Calculated properties

Compound & Space group & Case & Method & Result \\
\hline
C2NbSi & P63mc, hexagonal & - & PET-OMat-S (machine-learned potential) & minimum optical phonon frequency ω_min at the Γ point (imaginary modes negative) 66.81 cm-1 \\
Co2MoSi2V & Pmn21, orthorhombic & (001)-plane biaxial strain: +0.75% & DFT-PBEsol & mean atomic volume 12.1 Å³/atom \\